Computed values

Within PBEsol, Ba2LaTaO6 in R-3 (-1% biaxial strain in the (0001) plane) is found to have a lowest ω_opt(Γ) (< 0 if imaginary) of -38.04 cm⁻¹, a mean high-frequency relative permittivity of 4.736, a directionally averaged long-wavelength refractive index of 2.176 and a linear birefringence (e-ray index minus o-ray index) of -0.029.
La3ScS6 in P3m1 was studied in PBEsol, where its lowest ω_opt(Γ) (< 0 if imaginary) equals 60.13 cm⁻¹, its mean high-frequency relative permittivity equals 8.114, its directionally averaged long-wavelength refractive index equals 2.849 and its linear birefringence (e-ray index minus o-ray index) equals -0.070.
Hg2S3Se3Zn4 in No. 156 (ε_[0001] = -2%, uniaxial) was studied in PET-OMAD-S (machine-learned potential), where its lowest ω_opt(Γ) (< 0 if imaginary) equals 19.66 cm⁻¹.
B2NRh2Sr in No. 139 (10 GPa) was studied in optB88-vdW, where its lowest ω_opt(Γ) (< 0 if imaginary) equals 136.8 cm⁻¹.
CdMg2Se4Zn in No. 115 (biaxially strained by -1% in the (110) plane) was studied in r²SCAN, where its lowest ω_opt(Γ) (< 0 if imaginary) equals 43.09 cm⁻¹, its mean high-frequency relative permittivity equals 5.212 and its directionally averaged long-wavelength refractive index equals 2.283.
Within r²SCAN, NiRhSc2 in No. 123 (lattice parameters set to Sc2RhPd values) is found to have a lowest ω_opt(Γ) (< 0 if imaginary) of 114.0 cm⁻¹.
AgCa2GaTe4 in No. 121 was studied in PBEsol, where its lowest ω_opt(Γ) (< 0 if imaginary) equals 25.68 cm⁻¹.
Cd2P3Pb2Sb in No. 5 was studied in PET-OMat-S (machine-learned potential), where its lowest ω_opt(Γ) (< 0 if imaginary) equals 39.69 cm⁻¹.
Within HSE06, AuLaN in No. 129 is found to have a lowest ω_opt(Γ) (< 0 if imaginary) of 67.72 cm⁻¹.
Within PBEsol, PdAuZn in Cm (-0.75% biaxial strain in the (001) plane) is found to have a lowest ω_opt(Γ) (< 0 if imaginary) of 74.79 cm⁻¹.
AlGaIn2P4 in No. 156 (8 GPa) was studied in PBEsol, where its lowest ω_opt(Γ) (< 0 if imaginary) equals 32.12 cm⁻¹.
CuGaIrPd in No. 216 (5 GPa) was studied in optPBE-vdW, where its lowest ω_opt(Γ) (< 0 if imaginary) equals 145.2 cm⁻¹.